Computed values

[CCSD(T)//ωB97X-D3(BJ)] ionizing collision of an electron with a free SiBr3 molecule producing SiBr2 + Br⁺ + 2e (remark: not checked against measurements): thermochemical threshold energy at 0 K = 13.78 eV
[rev-vdW-DF2] dissociation of adsorbed Al(CH3)3 into adsorbed Al(CH3)2 and CH3 on Cu-precovered, Al-terminated θ-CuAl2(001) (21.9 Cu/nm²), lateral cell area: 1.46 nm² (remark: this method puts whole depositions too far uphill; the surface itself rearranges; the layer rearranges into a lower form than its reference; an adsorbed state may be short-lived; the layer has a lower arrangement that the search missed; the layer is metastable; the products may have a lower form, or attract): reaction energy (each species adsorbed separately) = 0.47 eV
[r2SCAN on HSE06 geometries] InGaZnO4 (indium gallium zinc oxide) [P2/m], nitrogen–silicon defect pair (N_O–Si_Ga), Ga and Zn ordered in rows, charge +1, spin 1/2, on the O site with 2 Ga and 2 Zn at a mean 2.03 Å, about C1 symmetry, nucleus: Zn with 3 O at 1.97 to 2.00 Å and 1 N at 2.04 Å, 2.04 Å from the atom with the most spin: quadrupole coupling eQVzz/h of ⁶⁷Zn = -7.37 MHz, net spin on the atom (in its Voronoi cell) = 0.004 electrons
[r2SCAN on r2SCAN+rVV10 geometries] bare Mo(110), intact adsorbed benzaldehyde, coverage 0.89 per nm²: work function with the adsorbate = 4.04 eV
[HSE] L21 Ni2VAl, r²SCAN geometry (remark: the lattice has imaginary phonons at 295 K in one or more functionals): mean Fermi velocity = 4.54 ×10⁵ m/s
[r2SCAN+rVV10//rev-vdW-DF2] the reaction Mo(NH2)Br* + H* → Mo(NH2)* + HBr* on Mo/N-terminated β-Mo2N(001) (remark: this method puts whole depositions too far uphill; the program warned about an electronic state): reaction energy (each species adsorbed separately) = 2.76 eV
[RPBE//rev-vdW-DF2] TiI3 adsorbate on the silicon-terminated (111) face of TiSi2 in the C54 structure (remark: the same calculation in rev-vdW-DF2 missed its lab check): adsorption energy (negative if bound) = -1.29 eV, formation energy (against Ti(s), HI(g) and H2(g)) = -3.88 eV
[ωB97M-V//ωB97X-D3(BJ)] gas-phase dissociative electron attachment e⁻ + ZnEtI → ZnEt + I⁻ (remark: not checked against measurements): thermochemical threshold energy at 0 K = 0.46 eV
[r²SCAN] Ce-substituted Pbca HfO2 (antipolar orthorhombic), Ce/(all cations) = 25%, cell and ions relaxed to zero stress, single Hf24Ce8O64 SQS cell: shortest edge of the pseudocubic cell = 5.137 Å, middle edge of the pseudocubic cell = 5.172 Å, longest edge of the pseudocubic cell = 5.308 Å
[transition-state theory on optB88-vdW//r2SCAN+rVV10] amorphous MoO3 with 4.1 OH/nm² (model of the native oxide on Mo), reaction Hf(NMe2)4 → Hf(NMe2)3* + NMe2* (Hf(NMe2)4 = tetrakis(dimethylamido)hafnium) at a full inhibitor layer of (dimethylamino)trimethylsilane (bound by SiMe3(NMe2) + H* → SiC3H9* + C2H7N; 2.7 per nm²), in-plane cell area 1.46 nm², pressure of the gas 10 Pa (remark: not checked against measurements; a surface atom is drawn up, over an unknown barrier; from a constrained structure, not a true saddle; one patch of a glass that a learned potential made; with estimated vibrations): log10 of the rate constant of the reaction from the adsorbed state in s⁻¹ (250 °C) = 1.7
[rev-vdW-DF2] SiClI adsorbed on the Ni/Si-terminated NiSi(111) surface (remark: this method missed its lab check; the surface itself rearranges; a bond is so stretched that an adsorbate may be little more than its pieces; some starts fell apart, so it may be short-lived): formation energy (against HCl(g), SiH4(g), HI(g) and H2(g)) = -2.77 eV
[scalar-relativistic PBE0] isolated neutral Na–Sb atom pair, different orbitals for different spins, lowest state found (remark: unlike r2SCAN's): net number of unpaired spins (1.6 Å apart) = 0.00
[PBE0-D3(BJ)] the gas-phase reaction NH3 → NH2 + H (remark: not checked against measurements): bond dissociation enthalpy at 298 K = 435.4 kJ/mol, reaction entropy at 298 K and 1 bar = 117 J/(mol K)
[HSE] beta-gallia, silver dopant on a gallium site, most favourable atomic arrangement for each defect charge (remark: the supercell may bias an open shell's anisotropy; not checked against measurements): lowest principal value of the elastic dipole (positive if it expands the crystal) (charge 0) = 6.4 eV, middle principal value of the elastic dipole (positive if it expands the crystal) (charge 0) = 8.3 eV, highest principal value of the elastic dipole (positive if it expands the crystal) (charge 0) = 9.2 eV
[r2SCAN + defect scattering theory] VSi2 (vanadium disilicide) [P6222], interstitial nitrogen (remark: not checked against measurements; only the initial slope, as a whole at.% may add far less): residual resistivity in the dilute limit (averaged over directions) = 54.6 μΩ cm per at.%, residual resistivity in the dilute limit (along a) = 65.7 μΩ cm per at.%, residual resistivity in the dilute limit (along c) = 32.5 μΩ cm per at.%
[DD-r2SCAN] GaN (gallium(III) nitride), manganese dopant on a gallium site, spin-polarized, total moment 4 μB at charge state 0 and 5 μB at charge state -1 (remark: such values missed their lab check): relaxation energy (charge 0, from the geometry of charge -1) = 0.64 eV, Huang Rhys factor (charge 0, from the geometry of charge -1) = 10, effective phonon energy (charge 0, along the 0/-1 configuration coordinate) = 57 meV, relaxation energy (charge -1, from the geometry of charge 0) = 0.72 eV, Huang Rhys factor (charge -1, from the geometry of charge 0) = 12, effective phonon energy (charge -1, along the 0/-1 configuration coordinate) = 55 meV